HSE06 gives a (100) slab of K4OBr2 (I4/mmm, tetragonal) (7.7 Å film) an E_vac − E_VBM of 3.38 eV.
HSE03 gives Ca3Au2Zn2Sb4 (P-3m1, trigonal) a near-Fermi-level density of states (DOS, window half-width ≈ 0.4 eV) of 0.079 states/eV per atom.
MACE-MPA-0 (machine-learned potential) predicts that a (110) slab of NbRhSb (F-43m, cubic) (8.7 Å film) has a γ_surf of 1.37 J/m^2.
LDA predicts that Fe5Al2 (R-3m, rhombohedral) has a near-Fermi-level density of states (DOS, window half-width ≈ 0.2 eV) of 0.732 states/eV per atom, a spin polarization near EF of -26.16 % and a max. atomic spin moment ms of 2.316 Bohr magnetons.
PBEsol predicts that Ni incorporated on the Fe sublattice in L12 FePd3 (1 in 8) has a near-Fermi-level density of states (DOS, window half-width ≈ 0.4 eV) of 1.062 states/eV per atom, a spin polarization near EF of -42.80 %, a net spin magnetization integrated over the cell of 30.62 Bohr magnetons and a max. atomic spin moment ms of 3.310 Bohr magnetons.
PBEsol predicts that KTiS2 (R3m, rhombohedral) has a volume per atom of 19.8 Å3/atom.
PBEsol predicts that a film, in (10-10) orientation, of La3RhNi2Sn3 (about 13 Å thick (on the ordered crystal's own axes), with Y for the outermost La) has a calculated band gap of 0.00 eV.
HSE06 gives Sc incorporated on the Hf sublattice (6-fold site) in Hf2Ir (Fd-3m, cubic) (1 in 16) (remark: doubtful: it includes the strain energy of another functional's geometry) a substitutional energy of 0.19 eV.
r2SCAN+D3(BJ) gives a sheet of TiSnSe2Te2 (P2/m) (1 layer) a cleaving energy of 0.35 J/m^2.
PBEsol predicts that a neutral Eu vacancy defect in EuAu2Ge2 (I4/mmm, tetragonal) (25-atom cell) has a near-Fermi-level density of states (DOS, window half-width ≈ 0.4 eV) of 1.395 states/eV per atom, a spin polarization near EF of 72.98 %, a net spin magnetization integrated over the cell of 27.24 Bohr magnetons and a max. atomic spin moment ms of 6.756 Bohr magnetons.
r2SCAN gives a (010) slab of MoPt2Si2Ge (Pmc2_1, orthorhombic) (9.3 Å film) an E_vac − EF of 4.18 eV.
PBEsol predicts that a (100) slab of SnTaO3 (C2, monoclinic) (7.7 Å film) has an E_vac − E_VBM of 5.71 eV.